Calculations on an O atom (neighbours Zn at 1.98 Å (which has 4 O), Zn at 2.18 Å (4 O), In at 2.21 Å (6 O), In at 2.25 Å (6 O); 1.75 Å from the defect) at an O vacancy holding one H (charge +1; as H on metal; the missing O was bonded to 1 In, 1 Ga and 2 Zn; nearest metals Ga at 1.9 Å, Zn at 2.0 Å, In at 2.1 Å, Zn at 2.6 Å and Ga at 3.5 Å) in InGaZnO₄ (amorphous, quench rate = 270 K/ps) with LAK on r2SCAN geometries (remark: such values missed their lab check; a learned potential made the glass) yield a ¹⁷O quadrupole coupling C_Q (eQV_zz/h) of -3.45 MHz and a quadrupolar asymmetry parameter ηQ of 0.46.